Calculated properties

Task: estimate the result of a mean-field microkinetic model on optB88-vdW//rev-vdW-DF2 (worse than guessing on published processes) for thermal ALD of Cu on Cu(111) from Cu(acac)2, then O3 (doses: 10 Pa for 2 s then 100 Pa for 10 s, with 5 s purges, acac: acetylacetonate) (remark: this model missed its lab check; the growth of metal is probably false, as such processes give oxides; the precursor already loosens a ligand as it lands; the model has no sink for the precursor's carbon, so any that stays limits growth; saturation is unsure, as dense layers rebuild the surface; self-limited growth).
Answer: net Cu growth per cycle at 100 °C 3.2 atoms/nm², net Cu growth per cycle at 200 °C 3.3 atoms/nm² and net Cu growth per cycle at 300 °C 5.0 atoms/nm²